Crystal & Symmetry & System & Method & Single-atom (Einstein) wavenumber (stiffest axis, with all other atoms held) [cm-1] & Single-atom (Einstein) wavenumber (middle axis, with all other atoms held) [cm-1] & Single-atom (Einstein) wavenumber (softest axis, with all other atoms held) [cm-1] \\
\hline
4H-silicon carbide & #186 & carbon-fluorine pair (CSi–FC), 4H polytype, charge +3, Cs symmetry, atom: the defect's C, with 3 C as neighbours & r2SCAN meta-GGA & 844 & 833 & 710 \\